Formula	Space group	Method	Electrons per atom (filled shells, Ag 4d)	Band centre from the Fermi level (filled shells, Ag 4d) [eV]	Electrons per atom (filled shells, Ba 5p)	Band centre from the Fermi level (filled shells, Ba 5p) [eV]	Electrons per atom (filled shells, Te 5s)	Band centre from the Fermi level (filled shells, Te 5s) [eV]
orthorhombic Ba4AgTe3	Pmmm, orthorhombic	r2SCAN+rVV10	9.9	-5.25	6.0	-14.65	1.9	-11.42